DFT results

Crystal, System, Theory, Remark, Result
gaseous InMe(OH)2, name: dihydroxo(methyl)indium, r²SCAN-D4//ωB97X-D3(BJ), not checked against measurements; an electronic state is unsure, IE_v 9.98 eV
gaseous Pb(OH)4, name: tetrahydroxolead, r²SCAN-D4//ωB97X-D3(BJ), not checked against measurements, IE_v 10.43 eV; adiabatic ionization energy 10.15 eV; EA_vert 1.38 eV; AEA 2.40 eV; anion VDE 3.23 eV
gaseous IrI2, name: iridium diiodide, B2GP-PLYP-D3(BJ)//ωB97X-D3(BJ), not checked against measurements, IE_v 8.83 eV; AEA 3.26 eV
gaseous Si(tBu)Cl2, name: (tert-butyl)dichlorosilicon, B2GP-PLYP-D3(BJ)//ωB97X-D3(BJ), not checked against measurements, IE_v 8.04 eV; adiabatic ionization energy 6.99 eV; EA_vert 1.29 eV; anion VDE 2.86 eV
gaseous SiMe3I, name: iodotrimethylsilane, CCSD(T)//ωB97X-D3(BJ), not checked against measurements, IE_v 9.21 eV; adiabatic ionization energy 8.88 eV
gaseous tBuBr, name: tert-butyl bromide, r²SCAN-D4//ωB97X-D3(BJ), this method's mean absolute error is over its lab check's limit, IE_v 9.76 eV
gaseous TeH(SiH3), name: hydrido(silyl)tellurium, B2GP-PLYP-D3(BJ)//ωB97X-D3(BJ), not checked against measurements, IE_v 8.65 eV; adiabatic ionization energy 8.45 eV; AEA 0.01 eV; anion VDE 1.29 eV
gaseous OsCl3, name: osmium trichloride, B2GP-PLYP-D3(BJ)//ωB97X-D3(BJ), not checked against measurements, IE_v 9.26 eV; adiabatic ionization energy 8.64 eV; EA_vert 2.54 eV; AEA 2.89 eV
gaseous TiCl(OEt), name: chloro(ethoxo)titanium, ωB97M-V//ωB97X-D3(BJ), not checked against measurements, IE_v 7.34 eV; adiabatic ionization energy 7.05 eV; EA_vert 0.90 eV; AEA 0.96 eV; anion VDE 0.98 eV
gaseous OtBu, name: tert-butoxyl radical, CCSD(T)//ωB97X-D3(BJ), not checked against measurements, IE_v 9.89 eV; IP_ad (cation rearranges during geometry optimization) 5.92 eV; EA_vert 1.65 eV; anion VDE 2.03 eV
gaseous Mo(cod)(CO)4, "name: tetracarbonyl(1,5-cyclooctadiene)molybdenum", r²SCAN-D4//ωB97X-D3(BJ), not checked against measurements, IE_v 7.39 eV; adiabatic ionization energy 7.24 eV; AEA 0.40 eV; anion VDE 1.28 eV
gaseous Ta(SH)2, name: bis(sulfanyl)tantalum, ωB97M-V//ωB97X-D3(BJ), not checked against measurements; a ground state's spin is unsure, IE_v 7.58 eV; EA_vert 1.13 eV; AEA 1.30 eV; anion VDE 1.68 eV
gaseous SiH(OH)2, name: hydridodihydroxosilicon, CCSD(T)//ωB97X-D3(BJ), not checked against measurements, IE_v 8.13 eV; adiabatic ionization energy 6.82 eV; EA_vert 0.48 eV; AEA 1.14 eV; anion VDE 1.89 eV
gaseous HfCpMe3, name: (cyclopentadienyl)trimethylhafnium, B2GP-PLYP-D3(BJ)//ωB97X-D3(BJ), not checked against measurements, IE_v 8.86 eV; adiabatic ionization energy 8.30 eV
gaseous GaMe3(NMe3), name: trimethyl(trimethylamine)gallium, PBE0-D3(BJ)//ωB97X-D3(BJ), not checked against measurements, IE_v 8.46 eV; adiabatic ionization energy 7.52 eV
gaseous Ca(O2CH), name: (formato)calcium, ωB97M-V//ωB97X-D3(BJ), not checked against measurements, IE_v 5.47 eV; adiabatic ionization energy 5.37 eV; EA_vert 0.75 eV; AEA 0.83 eV; anion VDE 0.87 eV
gaseous SbH2I, name: dihydridoiodoantimony, CCSD(T)//ωB97X-D3(BJ), not checked against measurements, IE_v 9.12 eV; adiabatic ionization energy 9.05 eV; AEA 1.29 eV
gaseous InMe2(O2CH), name: (formato)dimethylindium, B2GP-PLYP-D3(BJ)//ωB97X-D3(BJ), not checked against measurements, IE_v 9.79 eV; adiabatic ionization energy 8.80 eV; adiabatic electron affinity (anion optimises to a rearranged structure) 0.35 eV; vertical detachment energy (VDE) of the structurally rearranged anion 1.81 eV
gaseous SiF3(OCH2CF3), "name: trifluoro(2,2,2-trifluoroethoxy)silane", PBE0-D3(BJ)//ωB97X-D3(BJ), not checked against measurements, IE_v 12.27 eV; adiabatic ionization energy 11.16 eV
gaseous MoMeF3, name: trifluoro(methyl)molybdenum, CCSD(T)//ωB97X-D3(BJ), not checked against measurements, IE_v 9.16 eV; adiabatic ionization energy 8.81 eV; EA_vert 0.25 eV; AEA 1.38 eV; anion VDE 2.39 eV
gaseous BiI3, name: bismuth triiodide, CCSD(T)//ωB97X-D3(BJ), not checked against measurements, IE_v 8.98 eV; IP_ad (cation rearranges during geometry optimization) 8.82 eV; AEA 2.53 eV
gaseous Zn(allyl)Me, name: (allyl)(methyl)zinc, PBE0-D3(BJ)//ωB97X-D3(BJ), not checked against measurements, IE_v 8.14 eV; adiabatic ionization energy 7.70 eV
gaseous Ti(MeCp)Cl3, name: trichloro(methylcyclopentadienyl)titanium, ωB97M-V//ωB97X-D3(BJ), not checked against measurements, IE_v 9.45 eV; adiabatic ionization energy 8.99 eV; EA_vert 1.81 eV; AEA 2.35 eV; anion VDE 2.66 eV
gaseous CrO2Br, name: bromodioxochromium, PBE0-D3(BJ)//ωB97X-D3(BJ), not checked against measurements; the double hybrid and the other functionals disagree, IE_v 10.82 eV
gaseous MgHEt, name: ethylhydridomagnesium, ωB97M-V//ωB97X-D3(BJ), not checked against measurements, IE_v 8.64 eV; adiabatic ionization energy 8.00 eV
gaseous Ru(C2Me2)(CO)3, name: (2-butyne)tricarbonylruthenium, B2GP-PLYP-D3(BJ)//ωB97X-D3(BJ), not checked against measurements, IE_v 8.81 eV; adiabatic ionization energy 7.66 eV; EA_vert 0.80 eV; AEA 1.35 eV; anion VDE 1.74 eV
gaseous ZrCl(NMe2)2, name: chlorobis(dimethylamido)zirconium, B2GP-PLYP-D3(BJ)//ωB97X-D3(BJ), not checked against measurements, IE_v 5.91 eV; adiabatic ionization energy 5.86 eV; EA_vert 0.36 eV; AEA 0.41 eV; anion VDE 0.49 eV
gaseous RhH(PF3)3, name: hydridotris(trifluorophosphine)rhodium, B2GP-PLYP-D3(BJ)//ωB97X-D3(BJ), not checked against measurements, IE_v 9.14 eV; adiabatic ionization energy 8.63 eV; EA_vert 1.08 eV; AEA 2.06 eV; anion VDE 3.17 eV
gaseous AlCl(OSiMe3), name: chloro(trimethylsiloxo)aluminium, r²SCAN-D4//ωB97X-D3(BJ), not checked against measurements, IE_v 8.48 eV; IP_ad (cation rearranges during geometry optimization) 6.76 eV; EA_vert 1.31 eV; AEA 1.83 eV; anion VDE 2.40 eV
gaseous CoI(CO)3, name: tricarbonyliodocobalt, PBE0-D3(BJ)//ωB97X-D3(BJ), not checked against measurements; a ground state's spin is unsure, IE_v 8.45 eV; adiabatic ionization energy 8.30 eV; AEA 2.15 eV
gaseous GaHMe, name: hydrido(methyl)gallium, PBE0-D3(BJ)//ωB97X-D3(BJ), not checked against measurements, IE_v 7.47 eV; adiabatic ionization energy 6.43 eV; EA_vert 0.52 eV; AEA 0.95 eV; anion VDE 1.26 eV
gaseous Hf(SiH3)4, name: tetrakis(silyl)hafnium, PBE0-D3(BJ)//ωB97X-D3(BJ), not checked against measurements, IE_v 8.71 eV; IP_ad (cation rearranges during geometry optimization) 6.75 eV; EA_vert 1.93 eV; AEA 2.24 eV; anion VDE 2.39 eV